First-principles data

| formula | case | method | remark | result |
|---|---|---|---|---|
| a-HfO2 (6.7 OH/nm²) | reaction O-H* + GaMe3 → O-GaMe2* + CH4 (GaMe3 = trimethylgallium) at a full inhibitor layer of butanethiol (bound by BuSH + OH* → C4H9S* + H2O; 3.3 per nm²), cell footprint 1.19 nm², gas pressure set to 10 Pa | transition-state theory on rev-vdW-DF2//r²SCAN+rVV10 | not checked against measurements; one patch of a glass that a learned potential made; with estimated vibrations | log10 of the site-normalised net rate (s⁻¹) at 150 °C, parallel reactions not considered -6.7; log10 of the site-normalised net rate (s⁻¹) at 250 °C, parallel reactions not considered -5.9; log10 of the site-normalised net rate (s⁻¹) at 350 °C, parallel reactions not considered -5.4 |
| bare TiN(100) | reaction [C6H6N]* + Mo(PhEt)2 → [C6H6N]Mo(PhEt)* + PhEt (Mo(PhEt)2 = bis(ethylbenzene)molybdenum) at a full inhibitor layer of aniline (bound by aniline → C6H6N* + ½ H2; 4.5 per nm²), less one molecule per cell,, 1.78 nm² cell, gas at 10 Pa | transition-state theory on optB88-vdW//r²SCAN+rVV10 | not checked against measurements; a higher saddle may lie on the way; a structure isn't fully relaxed; no saddle was found; the products lie above the transition state; with estimated vibrations | log10 of the site-normalised net rate (s⁻¹) at 150 °C, parallel reactions not considered -8.8; log10 of the site-normalised net rate (s⁻¹) at 350 °C, parallel reactions not considered -4.7 |
| SiOCH, modeled as methylated amorphous SiO2 with 2.8 Si-CH3 and 1.4 OH per nm² | reaction O-H* + Ru(EtCp)2 → O-Ru(EtCp)* + EtCpH (Ru(EtCp)2 = bis(ethylcyclopentadienyl)ruthenium) at a full inhibitor layer of (3-aminopropyl)triethoxysilane (bound by APTES + H* → SiC7H18NO2* + C2H6O; 0.7 per nm²), cell footprint 1.45 nm², gas pressure set to 10 Pa | transition-state theory on rev-vdW-DF2//r²SCAN+rVV10 | not checked against measurements; one patch of a glass that a learned potential made; the slab may have a lower form; with estimated vibrations | log10 of the site-normalised net rate (s⁻¹) at 150 °C, parallel reactions not considered -26.5; log10 of the site-normalised net rate (s⁻¹) at 250 °C, parallel reactions not considered -20.7; log10 of the site-normalised net rate (s⁻¹) at 350 °C, parallel reactions not considered -17.0 |